DFT results

Q: What does transition-state theory on optB88-vdW//r2SCAN+rVV10 give for the reaction O-H* + Ru(acac)2(CO)2 → O-Ru(acac)(CO)2* + Hacac (Ru(acac)2(CO)2 = bis(acetylacetonato)dicarbonylruthenium) at a full inhibitor layer of (dimethylamino)trimethylsilane (bound by SiMe3(NMe2) + H* → SiC3H9* + C2H7N; 0.7 per nm²) on methylated a-SiO2 (SiOCH model) with 2.8 Si-CH3 and 1.4 OH per nm² (lateral cell area 1.45 nm², under 10 Pa of gas) (remark: not checked against measurements; from a constrained structure, not a true saddle; one patch of a glass that a learned potential made; the slab may have a lower form; the top may be a constrained point on the way into the layer; with estimated vibrations)?
A: The Arrhenius activation energy of the reaction from the adsorbed state (250 °C) is 2.22 eV, the log10 of the rate constant of the reaction from the adsorbed state in s⁻¹ (250 °C) is -9.7, the log10 of the reverse rate constant in s⁻¹ (250 °C) is 3.8 and the log10 of the reaction probability per collision (250 °C) is -16.9.